First-principles data

crystal	space group	system	functional	median phonon mean free path for heat conduction [nm]	median speed of heat-carrying phonons [km s⁻¹]	median relaxation time τ of the heat carriers [ps]
ZnBeTe2	Pmn21, orthorhombic	at 600 K	r²SCAN+rVV10	68	2.1	33